We ran r2SCAN on the fcc Rh(111) / Mo-terminated A15 Mo3Si(001) junction (listed from the bottom up, matched at 15:4 surface cells, strained by up to 1.4%, each crystal's close-packed rows turned from the last one's by 14°) (remark: an idealized interface) and found that its net Bader charge per area of the lower Rh is -6.4 e/nm² and its net Bader charge per area of the upper Mo3Si is 6.4 e/nm².
We ran r2SCAN on the fcc Rh(111) / 2 atomic planes of hcp Ru(0001) / fcc Rh(111) junction (listed from the bottom up, strained by up to 0.4%, close-packed rows parallel, the two leads aligned) (remark: an idealized interface) and found that its net Bader charge per area of the lower Rh is -1.3 e/nm², its net Bader charge per area of the Ru is 2.7 e/nm² and its net Bader charge per area of the upper Rh is -1.3 e/nm².